Computed values

P42/mnm SnO2 containing 8.6×10²⁰ Nb atoms/cm³ in place of 3.12% of the Sn atoms, neutral dopants in a periodic supercell, undoped r2SCAN lattice parameters, without SOC; r²SCAN (remark: not checked against measurements; its carriers are neither clearly free nor bound); mean energy of the lowest majority-spin Nb d level in the conduction band (above the valence band edge): 2.57 eV; bottom of the lowest majority-spin Nb d level in the conduction band (above the valence band edge): 2.49 eV; top of the lowest majority-spin Nb d level in the conduction band (above the valence band edge): 2.61 eV; occupancy of the lowest majority-spin Nb d level in the conduction band: 57 %; share on Nb of the lowest majority-spin Nb d level in the conduction band: 65 %